Simulation summary

## Li₃MnO₄ in No. 31
r²SCAN+U results
shear modulus G: 35.1 GPa
E: 90.4 GPa
Poisson ratio (ν): 0.29
density: 2.81 g cm⁻³
hydrostatic bulk modulus: 70.3 GPa
universal elastic anisotropy (A_U): 0.03